Calculations on MnCuP2O7 (C2, no. 5) with r2SCAN+U and HSE06 yield a high-frequency dielectric constant of 3.13, an ionic permittivity of 17.4, a refractive index of 1.77, a birefringence of 0.125, an optical reflectivity at photon energies below E_g of 0.077 and an electronic polarizability volume of 12.2 Å³ per formula unit. Calculations on Ca3ZnAl4O10 (Pca21) with r2SCAN yield a high-frequency dielectric constant of 2.95, an ionic permittivity of 6.40, a refractive index of 1.72, a birefringence of 0.006, an optical reflectivity at photon energies below E_g of 0.070 and an electronic polarizability volume of 21.5 Å³ per formula unit. Calculations on ZnHg2S3 (P3m1, no. 156) with r2SCAN yield a high-frequency dielectric constant of 8.47, an ionic permittivity of 8.21, a refractive index of 2.91, a birefringence of 0.024, an optical reflectivity at photon energies below E_g of 0.239 and an electronic polarizability volume of 24.3 Å³ per formula unit. Calculations on BiAg2O3 (Pnn2, no. 34) with HSE06 yield a high-frequency dielectric constant of 6.83, a refractive index of 2.61, a birefringence of 0.105, an optical reflectivity at photon energies below E_g of 0.199 and an electronic polarizability volume of 14.4 Å³ per formula unit. Calculations on NaMg3Al6Si6O18(BO3)3(OH)4 (R3m) with r2SCAN yield a high-frequency dielectric constant of 2.63, an ionic permittivity of 3.86, a refractive index of 1.62, a birefringence of 0.021, an optical reflectivity at photon energies below E_g of 0.056 and an electronic polarizability volume of 44.4 Å³ per formula unit. Measurements on it find a refractive index of 1.65 (dravite, at 589 nm, single value) and a size of the birefringence of 0.018 (dravite tourmaline). With r2SCAN and HSE06, we obtain for Fe2Ba2LiN3 (C2/c, no. 15) a high-frequency dielectric constant of 7.06, an ionic permittivity of 9.85, a refractive index of 2.66, a birefringence of 0.437, an optical reflectivity at photon energies below E_g of 0.205 and an electronic polarizability volume of 21.9 Å³ per formula unit. Calculations on Hg2MgS3 (Imm2, no. 44) with r2SCAN and r2SCAN+rVV10 yield a high-frequency dielectric constant of 6.53, an ionic permittivity of 7.50, a refractive index of 2.55, a birefringence of 0.089, an optical reflectivity at photon energies below E_g of 0.191 and an electronic polarizability volume of 22.7 Å³ per formula unit. Calculations on cesium tetrafluoridobromate(III) (Immm, no. 71) with HSE06 yield a high-frequency dielectric constant of 2.41, a refractive index of 1.55, a birefringence of 0.225, an optical reflectivity at photon energies below E_g of 0.047 and an electronic polarizability volume of 8.99 Å³ per formula unit. Calculations on ScBi3S6 (R-3, no. 148) with HSE06 yield a high-frequency dielectric constant of 8.96, a refractive index of 2.99, a birefringence of 0.174, an optical reflectivity at photon energies below E_g of 0.249 and an electronic polarizability volume of 45.2 Å³ per formula unit. With HSE06, we obtain for Al2Sr3P4 (C2/c, no. 15) a high-frequency dielectric constant of 7.10, a refractive index of 2.66, a birefringence of 0.114, an optical reflectivity at photon energies below E_g of 0.206 and an electronic polarizability volume of 35.9 Å³ per formula unit. With HSE06, we obtain for CaSrP2 (P-62m, no. 189) a high-frequency dielectric constant of 6.58, a refractive index of 2.57, a birefringence of 0.476, an optical reflectivity at photon energies below E_g of 0.193 and an electronic polarizability volume of 16.1 Å³ per formula unit. With r2SCAN, we obtain for lithium hexafluoroplatinate(IV) (P42/mnm, no. 136) a high-frequency dielectric constant of 2.57, an ionic permittivity of 3.08, a refractive index of 1.60, a birefringence of 0.058, an optical reflectivity at photon energies below E_g of 0.054 and an electronic polarizability volume of 7.99 Å³ per formula unit. Experimentally, it has a refractive index of 1.61 (single crystal, middle principal value). With r2SCAN, we obtain for GaCuSr2O3S (P4/nmm, no. 129) a high-frequency dielectric constant of 4.88, an ionic permittivity of 10.2, a refractive index of 2.21, a birefringence of 0.108, an optical reflectivity at photon energies below E_g of 0.142 and an electronic polarizability volume of 15.8 Å³ per formula unit. With r2SCAN+U and HSE06, we obtain for Na2Ni(SeO4)2·2H2O (P-1, no. 2) a high-frequency dielectric constant of 2.67, an ionic permittivity of 4.16, a refractive index of 1.63, a birefringence of 0.056, an optical reflectivity at photon energies below E_g of 0.058 and an electronic polarizability volume of 17.2 Å³ per formula unit. Calculations on SnSbAsSe (R3m, no. 160) with HSE06 yield a high-frequency dielectric constant of 7.61, a refractive index of 2.76, a birefringence of 0.933, an optical reflectivity at photon energies below E_g of 0.219 and an electronic polarizability volume of 23.3 Å³ per formula unit. Calculations on NH4MnPO4·H2O (Pnma, no. 62) with HSE06 yield a high-frequency dielectric constant of 2.57, a refractive index of 1.60, a birefringence of 0.041, an optical reflectivity at photon energies below E_g of 0.054 and an electronic polarizability volume of 9.91 Å³ per formula unit. With r2SCAN, we obtain for lithium decahydrodecaborate (P6422, no. 181) a high-frequency dielectric constant of 2.81, an ionic permittivity of 1.70, a refractive index of 1.67, a birefringence of 0.027, an optical reflectivity at photon energies below E_g of 0.064 and an electronic polarizability volume of 18.8 Å³ per formula unit. Calculations on RhBiSe (P213, no. 198) with r2SCAN yield a high-frequency dielectric constant of 27.1, an ionic permittivity of 7.91, a refractive index of 5.20, a birefringence of 0.000, an optical reflectivity at photon energies below E_g of 0.459 and an electronic polarizability volume of 13.6 Å³ per formula unit. Calculations on fergusonite holmium orthoniobate with r2SCAN yield a high-frequency dielectric constant of 4.51, an ionic permittivity of 14.9, a refractive index of 2.12, a birefringence of 0.115, an optical reflectivity at photon energies below E_g of 0.129 and an electronic polarizability volume of 9.36 Å³ per formula unit. With HSE06, we obtain for ZrHf2Mg3N6 (C2/m, no. 12) a high-frequency dielectric constant of 6.83, a refractive index of 2.61, a birefringence of 0.340, an optical reflectivity at photon energies below E_g of 0.199 and an electronic polarizability volume of 21.4 Å³ per formula unit. Calculations on Ag2ZnSnS4 (I-42m) with r2SCAN yield a high-frequency dielectric constant of 6.91, an ionic permittivity of 2.87, a refractive index of 2.63, a birefringence of 0.059, an optical reflectivity at photon energies below E_g of 0.202 and an electronic polarizability volume of 29.0 Å³ per formula unit. With r2SCAN, we obtain for Ca2ZnN2 (I4/mmm) a high-frequency dielectric constant of 5.73, an ionic permittivity of 8.31, a refractive index of 2.39, a birefringence of 0.401, an optical reflectivity at photon energies below E_g of 0.169 and an electronic polarizability volume of 11.7 Å³ per formula unit. Calculations on Sr6Ta2O11 (P1) with HSE06 yield a high-frequency dielectric constant of 3.46, a refractive index of 1.86, a birefringence of 0.021, an optical reflectivity at photon energies below E_g of 0.091 and an electronic polarizability volume of 31.6 Å³ per formula unit. Calculations on Ca3La3B5O15 (P63mc, no. 186) with HSE06 yield a high-frequency dielectric constant of 3.26, a refractive index of 1.81, a birefringence of 0.019, an optical reflectivity at photon energies below E_g of 0.082 and an electronic polarizability volume of 31.4 Å³ per formula unit. With HSE06, we obtain for Y2TeS2 (Immm, no. 71) a high-frequency dielectric constant of 5.85, a refractive index of 2.42, a birefringence of 0.280, an optical reflectivity at photon energies below E_g of 0.172 and an electronic polarizability volume of 22.0 Å³ per formula unit. Calculations on CaBiBS4 (C2/m) with HSE06 yield a high-frequency dielectric constant of 5.77, a refractive index of 2.40, a birefringence of 0.541, an optical reflectivity at photon energies below E_g of 0.170 and an electronic polarizability volume of 23.6 Å³ per formula unit. With HSE06, we obtain for Ba4MgC4N8F2 (P21/c, no. 14) a high-frequency dielectric constant of 3.34, a refractive index of 1.83, a birefringence of 0.073, an optical reflectivity at photon energies below E_g of 0.085 and an electronic polarizability volume of 29.9 Å³ per formula unit. With r2SCAN and r2SCAN+rVV10, we obtain for C12H12DyNaO12 (C2221) a high-frequency dielectric constant of 2.61, a refractive index of 1.61, a birefringence of 0.192, an optical reflectivity at photon energies below E_g of 0.055 and an electronic polarizability volume of 31.6 Å³ per formula unit. Calculations on GaMnLaO5 (Pbam, no. 55) with r2SCAN+U and HSE06 yield a high-frequency dielectric constant of 4.79, an ionic permittivity of 9.36, a refractive index of 2.19, a birefringence of 0.213, an optical reflectivity at photon energies below E_g of 0.139 and an electronic polarizability volume of 12.7 Å³ per formula unit. Calculations on C2H7CeO8S (P-1, no. 2) with HSE06 yield a high-frequency dielectric constant of 2.63, a refractive index of 1.62, a birefringence of 0.073, an optical reflectivity at photon energies below E_g of 0.056 and an electronic polarizability volume of 15.2 Å³ per formula unit. With HSE06, we obtain for In3AsSe6 (P-1) a high-frequency dielectric constant of 8.21, a refractive index of 2.87, a birefringence of 0.256, an optical reflectivity at photon energies below E_g of 0.233 and an electronic polarizability volume of 46.0 Å³ per formula unit. Calculations on Ag2BaO2 (I41/amd, no. 141) with r2SCAN yield a high-frequency dielectric constant of 5.39, an ionic permittivity of 11.3, a refractive index of 2.32, a birefringence of 0.005, an optical reflectivity at photon energies below E_g of 0.158 and an electronic polarizability volume of 13.2 Å³ per formula unit.